Nb₂Ba₃NaO₉ in P3̄m1, no. 164, nitrogen at the oxygen position (next to 2 Nb), 1-in-18 replacement | HSE06 (remark: doubtful: the cell isn't fully relaxed) | density of states N(E) averaged over approximately EF ± 0.4 eV 0.106 states/eV per atom
Sn₂Pd₆P in P31m, no. 157, neutral carbon interstitial defect, supercell size: 27 atoms | optB88-vdW | density of states N(E) averaged over approximately EF ± 0.4 eV 0.356 states/eV per atom
PdZrGe in P2₁/m, no. 11 | r2SCAN+SOC | density of states N(E) averaged over approximately EF ± 0.4 eV 0.325 states/eV per atom
RhRuTe₄ in P2₁/c, no. 14, neutral rhodium on the ruthenium site, supercell size: 24 atoms | HSE06 | density of states N(E) averaged over approximately EF ± 0.4 eV 0.488 states/eV per atom
ruthenia in P4₂/mnm, no. 136, selenium at the oxygen position, 1-in-16 replacement | r2SCAN+D3(BJ)-ATM | density of states N(E) averaged over approximately EF ± 0.4 eV 0.585 states/eV per atom
PdMg₃ in P6₃cm, no. 185, neutral vacancy on the palladium sublattice, supercell size: 24 atoms | PBEsol | density of states N(E) averaged over approximately EF ± 0.4 eV 0.425 states/eV per atom
Sn₂Ni₉W in P4/mmm, no. 123 | r2SCAN | density of states N(E) averaged over approximately EF ± 0.4 eV 0.760 states/eV per atom
Al₂Rh₄FeMn in P4/mmm, no. 123, neutral vacancy on the rhodium sublattice, supercell size: 32 atoms | r2SCAN | density of states N(E) averaged over approximately EF ± 0.4 eV 0.301 states/eV per atom | spin polarization near the Fermi level 27.58 % | total magnetic moment per cell 34.11 μB | largest single-site spin moment (m_max) 3.878 μB